Simulation summary

Crystal & System & Method & Remark & Result \\
\hline
non-crystalline InGaZnO₄ formed by cooling at 3 kelvin per picosecond & O atom (bonded to 1 Ga and 3 Zn; 3.44 Å from the defect) at an O vacancy (charge 0; the missing O was bonded to 2 In and 1 Zn; nearest metals In at 1.8 Å, In at 1.9 Å, Zn at 2.0 Å, Ga at 3.0 Å and Zn at 3.4 Å) & r²SCAN & such values missed their lab check; a learned potential made the glass & ¹⁷O C_Q 3.75 MHz; asymmetry ηQ of the quadrupole coupling tensor 0.24 \\
a-In–Ga–Zn–O with cation ratio In:Ga:Zn = 5:1:6 & O atom (bonded to 3 In; 3.08 Å from the defect) at an O vacancy (charge +2; the missing O was bonded to 2 In and 2 Zn; nearest metals In at 2.5 Å, Zn at 2.6 Å, Zn at 2.6 Å, Zn at 2.6 Å and In at 2.7 Å) & HSE06 on r2SCAN geometries & such values missed their lab check; a learned potential made the glass; the sign means little, as η is near 1 & ¹⁷O C_Q -3.47 MHz \\
amorphous In-Zn oxide (In:Zn = 1:5) & O atom (bonded to 1 In and 3 Zn at 1.93 to 2.12 Å), defect-free, quenched sample 2 & r2SCAN with semicore states & such values missed their lab check; a learned potential made the glass & ¹⁷O C_Q -1.23 MHz \\
amorphous In-Zn-O with In:Zn = 1:1 & O atom (bonded to 3 In and 1 Zn; 3.08 Å from the defect) at interstitial H (charge +1; as a hydroxyl; nearest metals In at 2.6 Å, Zn at 2.6 Å, In at 2.7 Å, In at 2.9 Å and In at 3.0 Å) & r²SCAN & such values missed their lab check; a learned potential made the glass; includes a lasting rearrangement of the glass & ¹⁷O C_Q 2.95 MHz; asymmetry ηQ of the quadrupole coupling tensor 0.39 \\
a-In–Ga–Zn–O with cation ratio In:Ga:Zn = 1:2:1 & O atom (bonded to 2 Ga and 1 Zn; 3.19 Å from the defect) at interstitial H (charge -1; as a hydroxyl; nearest metals Ga at 2.5 Å, Ga at 2.6 Å, Zn at 2.6 Å, In at 2.8 Å and Ga at 2.8 Å) & HSE06 on r2SCAN geometries & such values missed their lab check; a learned potential made the glass; it may ionize in a larger cell; metals trap two of the electrons, and in HSE06 such forms are almost never as stable as charge +1 & ¹⁷O C_Q 4.92 MHz \\
amorphous In-Ga-Zn oxide (In:Ga:Zn = 4:2:3) & O atom (bonded to 2 In, 1 Ga and 1 Zn; 3.21 Å from the defect) at an O vacancy (charge +2; the missing O was bonded to 2 In, 1 Ga and 1 Zn; nearest metals In at 2.0 Å, Zn at 2.3 Å, Ga at 2.3 Å, In at 2.7 Å and In at 3.4 Å) & LAK on r2SCAN geometries & such values missed their lab check; a learned potential made the glass; the structure isn't a minimum in HSE06 & ¹⁷O C_Q 2.94 MHz \\
a-In–Ga–Zn–O with cation ratio In:Ga:Zn = 2:1:2 & O atom (bonded to 3 In and 1 Zn; 3.11 Å from the defect) at an O vacancy (charge 0; the missing O was bonded to 3 In; nearest metals In at 1.8 Å, In at 1.9 Å, In at 2.5 Å, In at 3.2 Å and Zn at 3.5 Å) & r²SCAN & such values missed their lab check; a learned potential made the glass & ¹⁷O C_Q 1.68 MHz; asymmetry ηQ of the quadrupole coupling tensor 0.46 \\
a-In–Ga–Zn–O with cation ratio In:Ga:Zn = 10:1:1 & O atom (bonded to 2 In and 1 Ga; 2.86 Å from the defect) at an O vacancy holding two H (charge 0; as two H on metals; the missing O was bonded to 3 In; nearest metals In at 1.7 Å, In at 2.3 Å, In at 2.3 Å, In at 3.1 Å and In at 3.6 Å) & r²SCAN & such values missed their lab check; a learned potential made the glass & ¹⁷O C_Q 5.28 MHz; asymmetry ηQ of the quadrupole coupling tensor 0.55 \\
amorphous In-Ga-O with In:Ga = 1:5 & O atom (bonded to 1 In and 3 Ga at 1.85 to 2.29 Å), pristine, quenched model 2 & HSE06 on r2SCAN geometries & such values missed their lab check; a learned potential made the glass & ¹⁷O C_Q -4.08 MHz \\
a-In–Ga–Zn–O with cation ratio In:Ga:Zn = 2:1:1 & O atom (neighbours Ga at 1.82 Å (which has 4 O), In at 2.08 Å (5 O), In at 2.23 Å (6 O); 3.39 Å from the defect) at an O vacancy (charge 0; the missing O was bonded to 3 In and 1 Zn; nearest metals Zn at 1.7 Å, In at 1.8 Å, In at 2.2 Å, In at 2.6 Å and Zn at 3.5 Å) & LAK on r2SCAN geometries & such values missed their lab check; a learned potential made the glass & ¹⁷O C_Q 3.75 MHz; asymmetry ηQ of the quadrupole coupling tensor 0.64 \\
amorphous In-Ga-Zn oxide (In:Ga:Zn = 1:4:1) & O atom (bonded to 1 In and 2 Ga at 1.79 to 2.18 Å), defect-free, quenched sample 2 & r²SCAN & such values missed their lab check; a learned potential made the glass & ¹⁷O C_Q 5.00 MHz; asymmetry ηQ of the quadrupole coupling tensor 0.52 \\
a-In–Ga–Zn–O with cation ratio In:Ga:Zn = 5:1:3 & O atom (bonded to 1 In, 1 Ga and 1 Zn at 1.81 to 2.17 Å), pristine, quenched model 1 & r2SCAN with semicore states & such values missed their lab check; a learned potential made the glass & ¹⁷O C_Q 4.12 MHz \\
amorphous In-Ga-O with In:Ga = 3:1 & O atom (bonded to 2 In and 1 Ga; 2.76 Å from the defect) at interstitial H (charge -1; as H on metal; nearest metals In at 1.9 Å, In at 2.0 Å, In at 3.2 Å, In at 3.4 Å and In at 3.5 Å) & LAK on r2SCAN geometries & such values missed their lab check; a learned potential made the glass; usually not the lowest form at this charge & ¹⁷O C_Q 5.65 MHz \\
Ga₂O₃ with an amorphous structure & O atom (bonded to 4 Ga at 1.85 to 2.15 Å), pristine, quenched model 2 & r²SCAN & such values missed their lab check; a learned potential made the glass & ¹⁷O C_Q -1.82 MHz; asymmetry ηQ of the quadrupole coupling tensor 0.28 \\
a-In–Ga–Zn–O with cation ratio In:Ga:Zn = 1:1:2 & O atom (bonded to 2 In and 1 Zn at 2.03 to 2.08 Å), pristine, quenched model 4 & LAK on r2SCAN geometries & such values missed their lab check; a learned potential made the glass & ¹⁷O C_Q 4.84 MHz \\
a-In–Ga–Zn–O with cation ratio In:Ga:Zn = 4:1:1 & O atom (bonded to 3 In and 1 Zn; 2.58 Å from the defect) at an O vacancy holding one H (charge -1; as H on metal; the missing O was bonded to 3 In and 1 Zn; nearest metals Zn at 1.6 Å, In at 2.1 Å, In at 2.2 Å, In at 3.6 Å and In at 3.7 Å) & HSE06 on r2SCAN geometries & such values missed their lab check; a learned potential made the glass; it may ionize in a larger cell; metals trap two of the electrons, and in HSE06 such forms are almost never as stable as charge +1; includes a lasting rearrangement of the glass & ¹⁷O C_Q 3.14 MHz \\
amorphous Ga-Zn-O with Ga:Zn = 1:1 & O atom (bonded to 1 Ga and 2 Zn; 3.47 Å from the defect) at an O vacancy (charge 0; the missing O was bonded to 2 Ga and 2 Zn; nearest metals Ga at 1.4 Å, Ga at 1.6 Å, Zn at 2.3 Å, Zn at 2.8 Å and Zn at 2.9 Å) & LAK on r2SCAN geometries & such values missed their lab check; a learned potential made the glass & ¹⁷O C_Q -4.34 MHz \\
amorphous In-Ga-Zn oxide (In:Ga:Zn = 3:1:1) & O atom (bonded to 4 In; 3.08 Å from the defect) at an O vacancy (charge 0; the missing O was bonded to 1 In and 2 Ga; nearest metals Ga at 1.6 Å, In at 1.7 Å, Ga at 2.4 Å, Zn at 2.6 Å and In at 3.4 Å) & HSE06 on r2SCAN geometries & such values missed their lab check; a learned potential made the glass & ¹⁷O C_Q 2.24 MHz \\
a-In–Ga–Zn–O with cation ratio In:Ga:Zn = 2:2:1 & O atom (bonded to 3 In and 1 Ga; to 1 In, 1 Ga and 1 Zn without the defect; 2.49 Å from the defect) at interstitial H (charge -1; as H on metal; nearest metals Ga at 1.8 Å, Zn at 1.9 Å, In at 2.0 Å, Ga at 3.3 Å and Zn at 3.7 Å) & r²SCAN & such values missed their lab check; a learned potential made the glass; usually not the lowest form at this charge & ¹⁷O C_Q -3.11 MHz; asymmetry ηQ of the quadrupole coupling tensor 0.51 \\